Al_4 cluster on 1L-MoS₂, adsorbed without reacting with the surface by r2SCAN+rVV10 (remark: this method missed its lab check) -> energy of the heaped or upright form less the flat-lying form 0.62 eV
Rh_n cluster (n = 4) on silylated α-cristobalite SiO₂(101) (OSiMe3 coverage 2.4 nm⁻², OH coverage 2.4 nm⁻²), adsorbed without reacting with the surface by rev-vdW-DF2 (remark: the same calculation in r2SCAN+rVV10 missed its lab check; may include a change of the surface itself; an atom lies within the surface; rests on an intact structure that is metastable against reacting with the surface; the flat form isn't level) -> energy of the heaped or upright form less the flat-lying form -0.69 eV
Sn_6/TiN(100) (clean surface), adsorbed without reacting with the surface by RPBE (remark: the same calculation in r2SCAN+rVV10 missed its lab check; a larger cell may hold a lower, longer shape) -> energy of the heaped or upright form less the flat-lying form -0.61 eV
W_6 cluster on 1L-MoSe₂, adsorbed without reacting with the surface by DFT-PBEsol (remark: the same calculation in r2SCAN+rVV10 missed its lab check) -> energy of the heaped or upright form less the flat-lying form -3.27 eV
cluster of 4 Ta atoms on the bare (0001) surface of α-Al₂O₃, adsorbed without reacting with the surface by DFT-PBEsol (remark: the same calculation in r2SCAN+rVV10 missed its lab check; the flat form isn't level) -> energy of the heaped or upright form less the flat-lying form 0.61 eV
6-atom Au cluster on the clean buckled-dimer Si(100)-p(2×2) surface, adsorbed without reacting with the surface by DFT-PBEsol (remark: the same calculation in r2SCAN+rVV10 missed its lab check; a larger cell may hold a lower, longer shape; rests on an intact structure that is metastable against reacting with the surface) -> energy of the heaped or upright form less the flat-lying form 1.06 eV
a 5-atom Nb cluster on Cu(111), unreacted with the surface by DFT-PBEsol (remark: the same calculation in r2SCAN+rVV10 missed its lab check) -> energy of the heaped or upright form less the flat-lying form 0.47 eV
Ni_4 cluster on bare TaN(100) with a distorted cubic structure of the substrate, adsorbed without reacting with the surface by r2SCAN+rVV10 (remark: this method missed its lab check; a much lower form may have been missed; the slab's magnetism may be an artefact; the heaped form may be barely stable, or a saddle; a soft, vacancy-free slab, unlike the real crystal; the flat form isn't level) -> energy of the heaped or upright form less the flat-lying form 1.04 eV
Pt_3/TaC(100) (clean surface), adsorbed without reacting with the surface by r2SCAN+rVV10 (remark: this method missed its lab check) -> energy of the heaped or upright form less the flat-lying form 0.52 eV
supported cluster of 6 iridium atoms on bare β-Si₃N₄(0001), adsorbed without reacting with the surface by rev-vdW-DF2 (remark: the same calculation in r2SCAN+rVV10 missed its lab check; the surface is metastable, as it has a lower form) -> energy of the heaped or upright form less the flat-lying form 0.01 eV
Cu_5/MgO(100) (clean surface), adsorbed without reacting with the surface by rev-vdW-DF2 (remark: the same calculation in r2SCAN+rVV10 missed its lab check; the flat form isn't level) -> energy of the heaped or upright form less the flat-lying form -0.44 eV
Mo_2 cluster on 1L-WSe₂, adsorbed without reacting with the surface by rev-vdW-DF2 (remark: the same calculation in r2SCAN+rVV10 missed its lab check; rests on an intact structure that is metastable against reacting with the surface) -> energy of the heaped or upright form less the flat-lying form 0.18 eV
a 3-atom Bi cluster on graphene, unreacted with the surface by rev-vdW-DF2 (remark: the same calculation in r2SCAN+rVV10 missed its lab check) -> energy of the heaped or upright form less the flat-lying form 0.14 eV
Ni 4-mer on monolayer hexagonal BN, adsorbed without reacting with the surface by HSE06+D3(BJ)//r2SCAN+rVV10 (remark: the same calculation in r2SCAN+rVV10 missed its lab check; the program warned about an electronic state) -> energy of the heaped or upright form less the flat-lying form -0.25 eV
Ag_6/GaN(101̄0) (clean surface), adsorbed without reacting with the surface by rev-vdW-DF2 (remark: the same calculation in r2SCAN+rVV10 missed its lab check; a larger cell may hold a lower, longer shape) -> energy of the heaped or upright form less the flat-lying form -0.10 eV
a 4-atom Ta cluster on Ru(0001), unreacted with the surface by DFT-PBEsol (remark: the same calculation in r2SCAN+rVV10 missed its lab check) -> energy of the heaped or upright form less the flat-lying form 1.78 eV